AlN [P6$_3$mc, #186], periodically ordered alloy containing 1 Y_Al per 4 Al lattice sites, wurtzite, charge-neutral Al$_3$YN$_4$ supercell, space group P3m1, Y occupying entire (0001) planes, uniaxial tension along [0001], other stress components relaxed; RPBE (remark: not checked against measurements; earlier instabilities weren't tested); ideal strength in tension (first peak of the true stress vs. strain curve) 26.1 GPa; nominal tensile strain at the stress maximum 13.8 %; relative change in theoretical tensile strength σ$_{th}$ vs. the pure host -26.5 %
Si [Fd$\bar{3}$m, #227], relaxed [111] tensile loading at a fixed hydrostatic pressure of 8 GPa, with the pressurized crystal as the stress and strain reference; HSE06 on r²SCAN geometries (remark: not checked against measurements); ideal tensile strength (ITS) estimate at the critical strain from r2SCAN 32.5 GPa
GaAs [F$\bar{4}$3m, #216], periodically ordered alloy containing 1 Si_As per 8 As lattice sites, charge-neutral Ga$_8$As$_7$Si cell with F$\bar{4}$3m symmetry, under [111] uniaxial tensile stress, remaining stresses zero; r²SCAN (remark: not checked against measurements; earlier instabilities weren't tested); ideal strength in tension (first peak of the true stress vs. strain curve) 13.6 GPa; nominal tensile strain at the stress maximum 16.6 %; relative change in theoretical tensile strength σ$_{th}$ vs. the pure host 3.6 %